Computed values

When silicon yttrium boron oxynitride glass (Y/(Si+Y+B) = 0.37, B/(Si+Y+B) = 0.25, N/(N+O) = 0.3) is calculated with r2SCAN with HSE06's shift (remark: a learned potential made the glass), the calculated optical band gap (Tauc) is 4.66 eV and the refractive index (633 nm) is 1.860. We ran r2SCAN on glassy Fe<sub>0.48</sub>Ni<sub>0.26</sub>B<sub>0.1</sub>P<sub>0.16</sub> (remark: a learned potential made the glass) and found that its volumetric mass density is 7.300 g/cm^3, its ⟨CN⟩ is 11.8, its average bond length is 2.475 Å and its formation energy is -0.146 eV atom⁻¹.